DFT results

Calculations on Cr₂PbI₆ in C2/m, no. 12 with r2SCAN+rVV10 yield a mean Cr-site bond distance (CN = 6) of 2.894 Å.